Calculated properties

Calculations on oxygen at the phosphorus position in ordered InAs0.875P0.125 (F-43m) (at the defect's most favorable μ limit) with r2SCAN+rVV10 with HSE06 band edges (remark: further charges may be stable) yield a formation energy at the VBM for charge state 0 of 1.89 eV.
With HSE, we obtain for N on O's site next to a vacancy of La in hexagonal La2O3 (P-3m1) (remark: N_O–v_La(+4) may not be converged) a spin magnetic moment in the +4 charge state of 0 Bohr magnetons.
With r²SCAN, we obtain for the hydrogen interstitial next to a nitrogen-on-boron antisite in h-BN (P63/mmc) a (+1/0) charge transition level above the VBM of 1.76 eV.
Calculations on the (011) surface of Y6Mg5Bi (Immm) (ending in half a plane of Bi over Y) with r²SCAN yield an electron work function of 3.13 eV.
With r2SCAN+U+rVV10, we obtain for ClCrO (Pmmn) a net magnetic moment of the monolayer of 3 μB per formula unit, a monolayer thickness t (top to bottom atomic plane) of 5.07 Å, a layer strain upon isolation from the bulk of 0.0 %, a stacking period per layer in the parent crystal of 7.71 Å and a shortest distance between atoms in adjacent layers of 3.64 Å.
With r2SCAN with HSE06 band edges, we obtain for dysprosium at the zinc position in cubic O8Ti3Zn2 (remark: further charges may be stable; 4f levels left out) a (+1/0) charge transition level above the VBM of 4.20 eV and a (+1/0) charge transition level below the CBM of 0.22 eV.
With HSE, we obtain for the (001) surface of barytocalcite Ba0.5Ca0.5CO3 (O termination above C, from the bulk band edges) an electron affinity of 0.99 eV.
With r²SCAN, we obtain for the (100) surface of CaLaMg (P4/nmm) (half a layer of CaLaMg termination above CaLaMg) an electron work function of 2.94 eV.
With r2SCAN with HSE06 band edges, we obtain for chlorine at the sulfur position in ternary skutterudite Ge3Ir2S3 (Wyckoff site 18f, x = 0.03, y = 0.19, z = 0.83, optimal growth conditions for forming this defect) a formation energy at the VBM for charge state +1 of 0.75 eV, a formation energy at the VBM for charge state 0 of 2.00 eV and a formation energy at the VBM for charge state -1 of 2.93 eV.
Calculations on Cd vacancy in HgCdTe2 (Cm) (site 2a at 0.75 0 0.25) with r2SCAN+rVV10 with HSE06 band edges yield a (0/-2) charge transition level above the VBM of 0.22 eV and a (0/-2) charge transition level below the CBM of 0.51 eV.
Calculations on W migration by the interstitial mechanism in ZrO2 (monoclinic, charge +2) with r²SCAN (remark: this method missed its lab check) yield a diffusion barrier along [1 0 1] of 3.08 eV.
With r2SCAN+U, we obtain for a randomly mixed alloy of Fe0.75Al0.25F3 (R-3c) an E_f of -2.94 eV atom⁻¹.